Calculated properties

When VMg2I6 in P-31m, #162 is calculated with rVV10 (remark: without LO-TO splitting), the highest phonon wavenumber at q = 0 (without LO–TO splitting) is 231 1/cm. When Al3CuIr2Hf3 in P-62m, #189 is calculated with PET-OMat-S (machine-learned potential) (remark: without LO-TO splitting), the highest phonon wavenumber at q = 0 (without LO–TO splitting) is 296 1/cm. When LuH2Br in R-3m is calculated with PET-OMAD-S+D3(BJ) (machine-learned potential) (remark: without LO-TO splitting), the highest phonon wavenumber at q = 0 (without LO–TO splitting) is 1381 1/cm. When TaMn2Co3 in Cmmm is calculated with DFT-r2SCAN (remark: without LO-TO splitting), the highest phonon wavenumber at q = 0 (without LO–TO splitting) is 276 1/cm. When TlRbCsSb in Imm2, #44 is calculated with DFT-r2SCAN (remark: without LO-TO splitting), the highest phonon wavenumber at q = 0 (without LO–TO splitting) is 119 1/cm. We ran MACE-MPA-0 (machine-learned potential) on MgLaZnIn in F-43m (remark: without LO-TO splitting) and found that its highest phonon wavenumber at q = 0 (without LO–TO splitting) is 174 1/cm. When OsLaRa2O6 in Fm-3m, #225 is calculated with DFT-PBEsol (remark: not the ground state; without LO-TO splitting), the highest phonon wavenumber at q = 0 (without LO–TO splitting) is 746 1/cm. When Au2Ag2AsF in Fdd2, #43 is calculated with SevenNet-l3i5 (machine-learned potential) (remark: without LO-TO splitting), the highest phonon wavenumber at q = 0 (without LO–TO splitting) is 201 1/cm.